We ran HSE06 on As on Si's site next to O on C's site in 4H-SiC (space group P63mc) (in its lowest form at each charge) (remark: not checked against measurements) and found that its ΔV_rel (q = +1, EF = EV) is 3.8 Å³, its relaxation volume in charge state +1 with the Fermi level at the conduction band minimum is 4.2 Å³, its slope of defect formation energy vs. (001) biaxial tensile strain, charge state +1, Fermi level at VBM is -190 meV/%, its rate of change of the formation energy with uniaxial-stress tensile strain along [100], q = +1, Fermi energy at the valence band edge, lowest value over orientations is -125 meV/% and its maximum strain derivative of the defect formation energy over orientations, uniaxial tension along [100], charge state +1, Fermi level at the VBM is 25 meV/%.
When Au on a lattice site (AuPt) in platinum (space group Fm-3m, no. 225) is calculated with RPBE (remark: the same calculation in PBEsol missed its lab check), the V_rel is 2.2 Å³, the dE_f/dε for biaxial strain in the (111) plane, tension positive is -24 meV/% and the slope of defect formation energy vs. axial tensile strain, uniaxial stress in the [100] direction is -5 meV/%.
We ran r2SCAN on the Si-vacancy pair (SiAl–VAl) in α-aluminum(III) oxide (lowest-energy structure on the migration pathway) (remark: not checked against measurements) and found that its ΔV_rel (q = -2, EF = EV) is 2.1 Å³ and its relaxation volume in charge state -2 with the Fermi level at the conduction band minimum is -13.8 Å³.
We ran DD-r²SCAN on Ge on Ga's site next to a vacancy of Ga in wurtzite GaN (space group P63mc) (in its lowest form at each charge) (remark: not checked against measurements) and found that its ΔV_rel (q = -1, EF = EV) is 1.2 Å³, its relaxation volume in charge state -1 with the Fermi level at the conduction band minimum is -4.8 Å³, its slope of defect formation energy vs. (001) biaxial tensile strain, charge state -1, Fermi level at VBM is -39 meV/%, its rate of change of the formation energy with uniaxial-stress tensile strain along [100], q = -1, Fermi energy at the valence band edge, lowest value over orientations is -17 meV/% and its maximum strain derivative of the defect formation energy over orientations, uniaxial tension along [100], charge state -1, Fermi level at the VBM is -12 meV/%.